compound, case, functional, result
gaseous MoO2H, name: hydridodioxomolybdenum, ωB97M-V without VV10//ωB97X-D3(BJ), μ 3.68 D
gaseous MoH(cyclo[CH2CHCHCHCHCHCH])(NHSi(NH2)3)(CO)2, -, ωB97X-D3(BJ), dipole moment μ 3.03 D
gaseous TeF6, name: tellurium hexafluoride, ωB97M-V without VV10//ωB97X-D3(BJ), μ 0.00 D
gaseous LaCl3(AsH3), name: (arsine)trichlorolanthanum, ωB97M-V without VV10//ωB97X-D3(BJ), μ 0.92 D
gaseous Ni(dmap)2, dmap: 1-dimethylamino-2-propoxide, ωB97X-D3(BJ), dipole moment μ 0.41 D
gaseous CH2FI, name: fluoroiodomethane, ωB97M-V without VV10//ωB97X-D3(BJ), μ 1.59 D
two-atom system of uncharged As and Ag in free space, "lowest state found, positive when the dipole vector (− to +) points toward Ag", scalar-relativistic r2SCAN, dipole moment at R = 0.8 Å -1.19 D; dipole moment at R = 0.9 Å 0.50 D; dipole moment at R = 1 Å -0.65 D; dipole moment at R = 1.1 Å -0.05 D; dipole moment at R = 1.2 Å -0.54 D; dipole moment at R = 1.3 Å 0.04 D
gaseous MoOF4, "from the crystal with space group P21/c, 8 formula units per primitive cell", rev-vdW-DF2, dipole moment μ 0.02 D; lowest harmonic wavenumber 89 1/cm